First-principles data

We ran r2SCAN meta-GGA on Gd/Nb co-substituted ZrO₂ (monoclinic, P21/c) with cation fractions of 6.25% and 6.25%, respectively (fully relaxed Zr₂₈Gd₂Nb₂O₆₄ supercell, one special quasi-random structure) (remark: not checked against measurements) and found that its average high-frequency dielectric constant ε_∞ is 4.91.
We ran DFT (PBEsol) on monoclinic P21/c HfO₂ with 3.12% cation-site Mn doping and 1.56% of O sites vacant for charge compensation (fully relaxed Hf₃₁MnO₆₃ supercell, one special quasi-random structure) (remark: not checked against measurements) and found that its average high-frequency dielectric constant ε_∞ is 4.95.
When polar orthorhombic (Pca21) Hf0.5Zr0.5O2 with La on 6.25% of the cation sites and P on 6.25% of the cation sites (stress-free, one quasi-random Hf14Zr14La2P2O64 cell) is calculated with r2SCAN+rVV10 (remark: not checked against measurements; the polar phase is strongly distorted; a more distorted form of the stress-free polar phase is lower), the average high-frequency dielectric constant ε_∞ is 4.72.
We ran DFT-LDA on tetragonal P42/nmc HfO₂ with Co substituting 3.12% of the cation sites and charge-compensating vacancies on 1.56% of the O sites (fully relaxed Hf₃₁CoO₆₃ supercell, one special quasi-random structure) (remark: not checked against measurements; the cell is held, and may deform if free) and found that its average high-frequency dielectric constant ε_∞ is 5.24.
When monoclinic P21/c Hf₀.₅Zr₀.₅O₂ with 18.8% cation-site Yb doping and 4.69% of O sites vacant for charge compensation (fully relaxed Hf₁₃Zr₁₃Yb₆O₆₁ supercell, one special quasi-random structure) is calculated with DFT (PBEsol) (remark: not checked against measurements), the average high-frequency dielectric constant ε_∞ is 4.87.
When La/P co-substituted HfO₂ (monoclinic, P21/c) with cation fractions of 9.38% and 9.38%, respectively (fully relaxed Hf₂₆La₃P₃O₆₄ supercell, one special quasi-random structure) is calculated with DFT (PBEsol) (remark: not checked against measurements), the average high-frequency dielectric constant ε_∞ is 4.72.
When Lu/Nb co-substituted Hf₀.₅Zr₀.₅O₂ (monoclinic, P21/c) with cation fractions of 12.5% and 12.5%, respectively (fully relaxed Hf₁₂Zr₁₂Lu₄Nb₄O₆₄ supercell, one special quasi-random structure) is calculated with HSE06 hybrid DFT (remark: not checked against measurements), the average high-frequency dielectric constant ε_∞ is 4.48.
When polar Pca2₁ HfO₂ containing Ca on 6.25% of cation sites together with compensating O-site vacancies on 3.12% of O sites (fully relaxed Hf₃₀Ca₂O₆₂ supercell, one special quasi-random structure) is calculated with r2SCAN meta-GGA (remark: not checked against measurements), the average high-frequency dielectric constant ε_∞ is 4.58.
When monoclinic (P21/c) ZrO2 with Y on 6.25% of the cation sites, Ga on 6.25% of the cation sites and compensating vacancies on 3.12% of the O sites (stress-free, one quasi-random Zr28Y2Ga2O62 cell) is calculated with r2SCAN+rVV10 (remark: not checked against measurements), the average high-frequency dielectric constant ε_∞ is 4.73.
We ran HSE06 hybrid DFT on Y-doped ferroelectric ZrO₂ (Pca21, 12.5% cation substitution, 3.12% of O sites vacant for charge compensation) with dopants filling adjacent (001) cation planes one after another (fully relaxed Zr₂₈Y₄O₆₂ supercell) (remark: the polar phase is strongly distorted) and found that its average high-frequency dielectric constant ε_∞ is 4.53.
We ran r2SCAN+rVV10 on tetragonal P42/nmc HfO₂ with Gd substituting 6.25% of the cation sites and charge-compensating vacancies on 1.56% of the O sites (polar-phase (111) in-plane lattice, ε_∥ = -1%, this phase in its lowest-energy epitaxial orientation, single quasirandom Hf₃₀Gd₂O₆₃ supercell) (remark: not checked against measurements; the tetragonal cell is distorted, and is tetragonal only on average) and found that its average high-frequency dielectric constant ε_∞ is 4.69.
We ran HSE06 hybrid DFT on tetragonal P42/nmc Hf₀.₅Zr₀.₅O₂ with Al substituting 12.5% of the cation sites and charge-compensating vacancies on 3.12% of the O sites (fully relaxed Hf₁₄Zr₁₄Al₄O₆₂ supercell, one special quasi-random structure) (remark: not checked against measurements; the tetragonal cell is distorted, and is tetragonal only on average) and found that its average high-frequency dielectric constant ε_∞ is 4.38.
We ran r2SCAN+rVV10 on Hf₀.₅Zr₀.₅O₂ in the polar orthorhombic Pca2_1 structure with Al replacing 3.12% and Sc replacing 3.12% of the cations, charge-balanced by vacancies on 1.56% of the O sites (fully relaxed Hf₁₅Zr₁₅AlScO₆₃ supercell, one special quasi-random structure) (remark: not checked against measurements) and found that its average high-frequency dielectric constant ε_∞ is 4.80.
We ran DFT-LDA on polar Pca2₁ ZrO₂ containing B on 12.5% of cation sites together with compensating O-site vacancies on 3.12% of O sites (fully relaxed Zr₂₈B₄O₆₂ supercell, one special quasi-random structure) (remark: not checked against measurements; the polar phase is strongly distorted) and found that its average high-frequency dielectric constant ε_∞ is 5.08.
We ran DFT-LDA on monoclinic (P21/c) HfO2 with In on 12.5% of the cation sites and Ta on 12.5% of the cation sites (stress-free, one quasi-random Hf24In4Ta4O64 cell) (remark: not checked against measurements) and found that its average high-frequency dielectric constant ε_∞ is 5.11.
When polar Pca2₁ HfO₂ containing La on 6.25% of cation sites together with compensating O-site vacancies on 1.56% of O sites (fully relaxed Hf₃₀La₂O₆₃ supercell, one special quasi-random structure) is calculated with HSE06 hybrid DFT (remark: not checked against measurements), the average high-frequency dielectric constant ε_∞ is 4.39.
When tetragonal P42/nmc Hf₀.₅Zr₀.₅O₂ with La substituting 12.5% of the cation sites and charge-compensating vacancies on 3.12% of the O sites (polar-phase (111) in-plane lattice, ε_∥ = 0%, this phase in its lowest-energy epitaxial orientation, single quasirandom Hf₁₄Zr₁₄La₄O₆₂ supercell) is calculated with r2SCAN meta-GGA (remark: not checked against measurements; the tetragonal cell is distorted, and is tetragonal only on average), the average high-frequency dielectric constant ε_∞ is 4.81.
When Y/Ta co-substituted ZrO₂ (monoclinic, P21/c) with cation fractions of 3.12% and 3.12%, respectively (fully relaxed Zr₃₀YTaO₆₄ supercell, one special quasi-random structure) is calculated with DFT (PBEsol) (remark: not checked against measurements), the average high-frequency dielectric constant ε_∞ is 5.30.
When polar Pca2₁ HfO₂ containing Nd on 6.25% of cation sites together with compensating O-site vacancies on 1.56% of O sites (fully relaxed Hf₃₀Nd₂O₆₃ supercell, one special quasi-random structure) is calculated with HSE06 hybrid DFT (remark: not checked against measurements), the average high-frequency dielectric constant ε_∞ is 4.38.
When tetragonal ZrO₂:Ti (P42/nmc, Ti at 12.5% of cations) (polar-phase (111) in-plane lattice, ε_∥ = +2%, this phase in its lowest-energy epitaxial orientation, single quasirandom Zr₂₈Ti₄O₆₄ supercell) is calculated with DFT (PBEsol) (remark: not checked against measurements; the tetragonal cell is distorted, and is tetragonal only on average), the average high-frequency dielectric constant ε_∞ is 5.64.
We ran DFT (PBEsol) on monoclinic (P21/c) Hf₀.₅Zr₀.₅O₂ where Sc occupies 6.25% of the cation sites and F occupies 3.12% of the anion sites (fully relaxed Hf₁₅Zr₁₅Sc₂O₆₂F₂ supercell, one special quasi-random structure) (remark: not checked against measurements) and found that its average high-frequency dielectric constant ε_∞ is 5.04.
When monoclinic (P21/c) ZrO₂ with La on 6.25% and Al on 6.25% of cation sites and compensating vacancies on 3.12% of O sites (fully relaxed Zr₂₈La₂Al₂O₆₂ supercell, one special quasi-random structure) is calculated with DFT-LDA (remark: not checked against measurements), the average high-frequency dielectric constant ε_∞ is 5.16.
We ran DFT (PBEsol) on tetragonal (P42/nmc) HfO2 with Al on 12.5% of the cation sites and compensating vacancies on 3.12% of the O sites (clamped to the polar phase's (001) plane at -2% biaxial strain, in its own lowest orientation, one quasi-random Hf28Al4O62 cell) (remark: not checked against measurements; the tetragonal cell is distorted, and is tetragonal only on average) and found that its average high-frequency dielectric constant ε_∞ is 4.85.
We ran r2SCAN+rVV10 on tetragonal P42/nmc ZrO₂ with Mn substituting 3.12% of the cation sites and charge-compensating vacancies on 1.56% of the O sites (fully relaxed Zr₃₁MnO₆₃ supercell, one special quasi-random structure) (remark: not checked against measurements) and found that its average high-frequency dielectric constant ε_∞ is 5.09.
When tetragonal P42/nmc Hf₀.₅Zr₀.₅O₂ with Mg substituting 3.12% of the cation sites and charge-compensating vacancies on 1.56% of the O sites (polar-phase (001) in-plane lattice, ε_∥ = -1%, this phase in its lowest-energy epitaxial orientation, single quasirandom Zr₁₆Hf₁₅MgO₆₃ supercell) is calculated with r2SCAN+rVV10 (remark: not checked against measurements), the average high-frequency dielectric constant ε_∞ is 4.87.
We ran DFT-LDA on 12.5 cat.% La + 6.25 cat.% Ge co-doped tetragonal HfO₂ (P42/nmc) with compensating O vacancies on 3.12% of O sites (fully relaxed Hf₂₆La₄Ge₂O₆₂ supercell, one special quasi-random structure) (remark: not checked against measurements; the tetragonal cell is distorted, and is tetragonal only on average) and found that its average high-frequency dielectric constant ε_∞ is 5.05.
We ran r2SCAN meta-GGA on monoclinic P21/c ZrO₂ with 9.38% cation-site Mg doping and 4.69% of O sites vacant for charge compensation (fully relaxed Zr₂₉Mg₃O₆₁ supercell, one special quasi-random structure) (remark: not checked against measurements) and found that its average high-frequency dielectric constant ε_∞ is 4.61.
When polar orthorhombic (Pca21) ZrO2 with Ta on 12.5% of the cation sites and N on 6.25% of the anion sites (stress-free, one quasi-random Zr28Ta4O60N4 cell) is calculated with HSE06 hybrid DFT (remark: not checked against measurements), the average high-frequency dielectric constant ε_∞ is 4.98.
When polar orthorhombic (Pca21) Hf₀.₅Zr₀.₅O₂ with Al on 12.5% of the cation sites and Ta on 12.5% of the cation sites (fully relaxed Hf₁₂Zr₁₂Al₄Ta₄O₆₄ supercell, one special quasi-random structure) is calculated with r2SCAN+rVV10 (remark: not checked against measurements), the average high-frequency dielectric constant ε_∞ is 4.78.
We ran DFT-LDA on polar orthorhombic (Pca21) HfO2 with Gd on 3.12% of the cation sites, Sc on 3.12% of the cation sites and compensating vacancies on 1.56% of the O sites (stress-free, one quasi-random Hf30GdScO63 cell) (remark: not checked against measurements) and found that its average high-frequency dielectric constant ε_∞ is 5.11.
When polar Pca2₁ HfO₂ containing In on 6.25% of cation sites together with compensating O-site vacancies on 1.56% of O sites (fully relaxed Hf₃₀In₂O₆₃ supercell, one special quasi-random structure) is calculated with DFT-LDA (remark: not checked against measurements), the average high-frequency dielectric constant ε_∞ is 5.12.
When polar orthorhombic (Pca21) HfO₂ with 75% Zr on the cation sites, the dopants filling adjacent cation planes in turn, normal to the b axis (fully relaxed Zr₂₄Hf₈O₆₄ supercell) is calculated with HSE06 hybrid DFT (remark: not checked against measurements), the average high-frequency dielectric constant ε_∞ is 4.62.